Calculated properties

r2SCAN+rVV10 predicts that the hexagonal La10Si8O3(10-10)/monoclinic tin niobate (100) interface has a shortest distance across of 2.34 Å and an interface dipole of -1.32 eV. r2SCAN+rVV10 predicts that the tetragonal magnesium silicon arsenide (110)/tetragonal silver aluminum selenide (110) interface has a work of separation of 1.37 J/m², a shortest distance across of 2.36 Å and an interface dipole of -0.18 eV. r2SCAN+rVV10 with HSE06 band edges predicts that a tetragonal Si3Ge(110) [diamond structure (100)]/tetragonal zinc silicon arsenide (100) junction, coincidence cell 3 (remark: not checked against measurements) has a valence offset (film less substrate) of -0.06 eV and a conduction offset (film less substrate) of -0.93 eV. r2SCAN+rVV10 gives the hexagonal tantalum diboride (10-11)/tetragonal silver gallium sulfide (101) interface a shortest distance across of 1.88 Å and an interface dipole of 0.14 eV. r2SCAN+rVV10 predicts that the tetragonal copper dialuminide (101)/cubic hafnium nitride (100) interface has a work of separation of 1.90 J/m², a shortest distance across of 2.23 Å and a contact potential of 2.50 eV. r2SCAN with hybrid band edges gives Ba0.5P0.5O1.5N0.17/gallium nitride (remark: a learned potential made the glass) a hole barrier of 0.492 eV. r2SCAN with hybrid band edges predicts that Zr0.6Al0.4O1.1N0.47/4H-SiC (remark: a learned potential made the glass; this method failed a lab check: barrier for electrons) has an electron barrier of -0.224 eV. r2SCAN+rVV10 predicts that P4/nmm LaOBr(001) on Fm-3m Au(100) (remark: this method missed its lab check) has a static permittivity of the film's bulk crystal along the normal of 11.1 and an electronic permittivity of the film's bulk crystal along the normal of 4.27. HSE06 gives As-for-Si substitution at the C49-TiSi2(021)//Si(110) interface (1.19×10¹⁴ cm⁻²) (remark: an idealized interface; the same calculation in r2SCAN failed its lab check) a shift of the electron barrier (doped less clean) of -0.14 eV. r2SCAN with HSE06 band edges predicts that the ScGa2/cadmium sulfide (000-1) metal-semiconductor junction (remark: this method failed its lab check) has an electron barrier of 0.37 eV and a hole barrier of 1.80 eV. r2SCAN+rVV10 gives the tetragonal barium triselenide (100)/cubic strontium chloride (111) interface a work of separation of 0.42 J/m², a shortest distance across of 3.02 Å and an interface dipole of 0.23 eV. r2SCAN+rVV10 predicts that R-3m YOF(0001) on P63/mmc BN(0001) has a work of separation of 0.31 J/m², a shortest distance across of 2.92 Å and an interface dipole of 0.04 eV. r2SCAN with HSE06 band edges gives the Zr2Ni/germanium(001) metal-semiconductor junction (remark: this method failed its lab check) an electron barrier of 0.44 eV and a hole barrier of 0.21 eV. r2SCAN+rVV10 with HSE06 band edges gives a cubic Ti3AlN(100) contact to tetragonal InGaSb2(001) [zincblende (100)] (remark: this method failed a lab check: a barrier's change between two metals on one substrate) an electron barrier of 0.08 eV and a hole barrier of 0.03 eV. r2SCAN+rVV10 predicts that Fm-3m TiC(100) on C2/m In2Ge2O7(010) (remark: this method failed a lab check: work of separation) has a work of separation of 1.24 J/m². r2SCAN+rVV10 predicts that the tetragonal gadolinium vanadate (110)/cubic lead selenide (100) interface has a work of separation of 0.35 J/m², a shortest distance across of 2.59 Å and an interface dipole of 0.22 eV.